DFT results

Nb2V2Pt4O13 in Imm2
functional: DFT (r2SCAN)
net magnetic moment: 0.09 μB per atom

NbZr2HfSi4 in Pmmm
functional: PET-MAD-S 1.6 (machine-learned potential)
volume: 17.5 Å³ per atom

ordered Cd0.5Zn0.5Te in P3m1, (0001) in-plane biaxial strain of +2%
functional: PET-MAD-S 1.6 (machine-learned potential)
energy relative to the unstrained cell: 5.694 meV/atom
mean in-plane stress, positive in tension: 1.426 GPa

MnS2 in Pnnm, uniaxially strained by +1.5% along [100], zero transverse strain
functional: DFT (PBEsol)
largest spin moment on one atom: 1.084 μB
energy relative to the unstrained cell: 2.716 meV/atom
uniaxial stress, positive in tension: 4.330 GPa
observed: unstrained MnS2 (Pa-3): ordered moment 5 μB (for Mn, 4.2 K)

anatase HfO2, (001) in-plane biaxial strain of -1%
functional: vdW-DF
remark: doubtful
hole mass (harmonic mean over directions): 1.998 m_e

WTa3C4 in Pm-3m
functional: DFT (PBEsol)
remark: without LO-TO splitting
highest zone-center phonon frequency: 638 cm⁻¹

TiTa3Si8 in C222, uniaxially strained by +2.4% along [010], zero transverse strain
functional: LAK
density of states within about 0.4 eV of the Fermi level: 0.282 states/eV per atom
energy relative to the unstrained cell: 9.521 meV/atom
uniaxial stress, positive in tension: 8.521 GPa

ordered In0.5Al0.5P in P-4m2, uniaxially strained by -3% along [001], zero transverse strain
functional: GFN1-xTB (tight binding)
remark: without LO-TO splitting
highest zone-center phonon frequency: 395 cm⁻¹